We ran PBE0-D3(BJ)//ωB97X-D3(BJ) on the gas-phase dissociative electron attachment e⁻ + InH2(NH2) → InH(NH2)⁻ + H (remark: not checked against measurements; a structure keeps a stray imaginary mode) and found that its thermochemical threshold energy at 0 K is 1.49 eV.
We ran r²SCAN-D4//ωB97X-D3(BJ) on the gas-phase dissociative ionization e⁻ + GeH3(SiMe3) → GeH3⁺ + SiMe3 + 2 e⁻ (remark: not checked against measurements) and found that its thermochemical threshold energy at 0 K is 11.21 eV.
When the gas-phase dissociative ionization e⁻ + Zr(OtBu)3 → Zr(OtBu)2⁺ + OtBu + 2 e⁻ is calculated with B2GP-PLYP-D3(BJ)//ωB97X-D3(BJ) (remark: not checked against measurements), the thermochemical threshold energy at 0 K is 10.82 eV.
We ran B2GP-PLYP-D3(BJ)//ωB97X-D3(BJ) on the gas-phase dissociative electron attachment e⁻ + MoCl4(NH2) → MoCl3(NH2)⁻ + Cl (remark: not checked against measurements) and found that its thermochemical threshold energy at 0 K is 0.34 eV.
When the gas-phase dissociative electron attachment e⁻ + BMeBr → BBr⁻ + CH3 is calculated with CCSD(T)//ωB97X-D3(BJ) (remark: not checked against measurements), the thermochemical threshold energy at 0 K is 2.54 eV.
We ran ωB97M-V//ωB97X-D3(BJ) on the gas-phase dissociative ionization e⁻ + Hf(NHMe)(OMe)3 → Hf(NHMe)(OMe)2⁺ + OCH3 + 2 e⁻ (remark: not checked against measurements) and found that its thermochemical threshold energy at 0 K is 10.84 eV.
When the gas-phase dissociative ionization e⁻ + Ru(allyl)I(CO)3 → Ru(allyl)I(CO)2⁺ + CO + 2 e⁻ is calculated with ωB97M-V//ωB97X-D3(BJ) (remark: not checked against measurements), the thermochemical threshold energy at 0 K is 9.20 eV.
We ran ωB97M-V//ωB97X-D3(BJ) on the electron-induced heterolysis Pb(OH)2 → Pb(OH)⁺ + OH⁻ in the gas phase (remark: not checked against measurements) and found that its thermochemical threshold energy at 0 K is 8.64 eV.
We ran r²SCAN-D4//ωB97X-D3(BJ) on the gas-phase ion-pair formation e⁻ + ZrF4(thf) → ZrF3(thf)⁺ + F⁻ + e⁻ (thf: tetrahydrofuran) (remark: not checked against measurements) and found that its thermochemical threshold energy at 0 K is 8.95 eV.
When Cl⁺ fragment ion production via e⁻ + RuH2Cl → RuH2 + Cl⁺ + 2e⁻ in the gas phase is calculated with PBE0-D3(BJ)//ωB97X-D3(BJ) (remark: not checked against measurements; a species has a lower, rearranged form), the thermochemical threshold energy at 0 K is 16.36 eV.
When fragmentation of a free Au(OH) molecule into Au⁺ + OH⁻ by inelastic electron scattering is calculated with ωB97M-V//ωB97X-D3(BJ) (remark: not checked against measurements), the thermochemical threshold energy at 0 K is 9.52 eV.
When the gas-phase ion-pair dissociation e⁻ + C2F2 → C2F⁺ + F⁻ + e⁻ (parent molecule: difluoroacetylene) is calculated with PBE0-D3(BJ)//ωB97X-D3(BJ) (remark: not checked against measurements), the thermochemical threshold energy at 0 K is 13.22 eV.
When H⁺ fragment ion production via e⁻ + WH2Cl3 → WHCl3 + H⁺ + 2e⁻ in the gas phase is calculated with B2GP-PLYP-D3(BJ)//ωB97X-D3(BJ) (remark: not checked against measurements; a structure keeps a stray imaginary mode), the thermochemical threshold energy at 0 K is 15.73 eV.
We ran ωB97M-V//ωB97X-D3(BJ) on the gas-phase dissociative ionization e⁻ + Ti(CH2SiMe3)Cl3 → Ti(CH2SiMe3)Cl2⁺ (rearranged) + Cl + 2 e⁻ (remark: not checked against measurements) and found that its thermochemical threshold energy at 0 K is 10.96 eV.
When gas-phase negative ion formation via e⁻ + ClCN → CCl⁻ + N (parent molecule: cyanogen chloride) is calculated with ωB97M-V//ωB97X-D3(BJ) (remark: not checked against measurements), the thermochemical threshold energy at 0 K is 6.75 eV.
When the gas-phase ion-pair formation e⁻ + TaCl2(NMe2) → TaCl(NMe2)⁺ + Cl⁻ + e⁻ is calculated with PBE0-D3(BJ)//ωB97X-D3(BJ) (remark: not checked against measurements; a ground state's spin is unsure), the thermochemical threshold energy at 0 K is 7.83 eV.